Simulation summary

Pu₄SeS₃ in Pm3̄m, no. 221, +2.4% biaxial strain in the (001) plane, other dimensions held by PBEsol -> density of states within about 0.2 eV of the Fermi level 3.322 states/eV per atom, spin polarisation near the Fermi level 90.77 %, largest spin moment on one atom 4.960 μB, mean in-plane stress, positive in tension 4.814 GPa
Sr₂Pt₆Si in C2/m, no. 12 by HSE06 -> density of states within about 0.2 eV of the Fermi level 0.242 states/eV per atom
Ag₄CuAl₃ in P2/m, no. 10 by optB86b-vdW -> density of states within about 0.2 eV of the Fermi level 0.266 states/eV per atom
delafossite PdCoO2 in R-3m, +1.2% shear strain between [1-100] and [0001] by vdW-DF-cx -> density of states within about 0.2 eV of the Fermi level 0.213 states/eV per atom, mean Fermi velocity 4.110 10⁵ m/s
Ti2PSb in P63/mmc by HSE06 -> density of states within about 0.2 eV of the Fermi level 0.284 states/eV per atom
Ca₂Au₄GaGe₃ in P4̄m2, no. 115, +1% uniaxial strain along [001] by r2SCAN-L -> density of states within about 0.2 eV of the Fermi level 0.410 states/eV per atom
Lu2Ni4InSi3 in P-4m2 by PBEsol -> density of states within about 0.2 eV of the Fermi level 0.531 states/eV per atom
Sb₃AsSeS₂ in Cm, no. 8 by LDA (remark: doubtful) -> density of states within about 0.2 eV of the Fermi level 0.202 states/eV per atom